{"compound": "clean Cu(100) surface", "system": "tricarbonyl(trimethylenemethane)ruthenium adsorbed on a full inhibitor layer of butanethiol (bound by BuSH → C4H9S* + ½ H2; 5.9 per nm²), less one molecule per cell,, 1.01 nm² supercell", "method": "r²SCAN+rVV10", "remark": "the reference layer relaxed to a lower form", "minimum O(molecule)–H(inhibitor) distance [Å]": 2.58, "vertical position of the precursor's Ru atom relative to the topmost non-hydrogen atom of the unperturbed layer, positive above [Å]": 2.2, "Bader charge of the adsorbate [e]": -0.02}
{"compound": "clean Mo(110) surface", "system": "reaction InCp → C5H4In* + H* (by C-H scission; InCp = (cyclopentadienyl)indium) at a full inhibitor layer of butanethiol (bound by BuSH → C4H9S* + ½ H2; 5.9 per nm²), less one molecule per cell,, 10 Pa gas pressure, 1.54 nm² cell", "method": "transition-state theory on rev-vdW-DF2//r²SCAN+rVV10", "remark": "not checked against measurements; assumes that the H is carried off; from a constrained structure, not a true saddle; the top may be a constrained point on the way into the layer; with estimated vibrations", "log10 of the net turnover frequency in s⁻¹ at 150 °C, neglecting competing reactions": -5.9, "log10 of the net turnover frequency in s⁻¹ at 250 °C, neglecting competing reactions": -4.8, "log10 of the net turnover frequency in s⁻¹ at 350 °C, neglecting competing reactions": -4.0}
{"compound": "NH2/NH-terminated amorphous Si3N4 (4.3 NH2/nm², 4.3 NH/nm²)", "system": "reaction [C8H18O3P]* + Ru(tmm)(CO)3 → [C8H18O3P]Ru(tmm)(CO)2* + CO (Ru(tmm)(CO)3 = tricarbonyl(trimethylenemethane)ruthenium) at a full inhibitor layer of octylphosphonic acid (bound by OctPO3H2 + NH2* → PC8H18O3* + NH3; 4.3 per nm²), less one molecule per cell,, 10 Pa gas pressure, 1.16 nm² cell", "method": "transition-state theory on HSE06-D3(BJ)//r²SCAN+rVV10", "remark": "not checked against measurements; a lower path may exist; a structure isn't fully relaxed; energies may be too low, as the slab itself rearranged; from a constrained structure, not a true saddle; its edge-sharing tetrahedra may be unusually reactive; one patch of a glass that a learned potential made; the reference layer relaxed to a lower form; the slab has a lower form; with estimated vibrations", "Arrhenius activation energy of the reaction from the adsorbed state at 250 °C [eV]": 5.30, "log k (base 10, k in s⁻¹) for the surface reaction from the adsorbed state at 250 °C": -37.6, "log10 of the reaction probability per surface collision at 250 °C": -49.8}
{"compound": "Si(100)-(2×1), with one H on each dimer atom, carrying the product of Si-H* + MoO2Cl2 → Si-MoO2Cl* + HCl (with one of its O inserted into a bond of the surface)", "system": "reaction MoOCl(μ-O)* + H2 → MoHO(μ-O)* + HCl, 1.18 nm² supercell", "method": "r²SCAN+rVV10", "remark": "not checked against measurements; a barrierless path may exist; a lower path may exist; a spin crossing wasn't calculated; the precursor's own reaction is doubtful", "activation barrier from the adsorbed state [eV]": 1.39}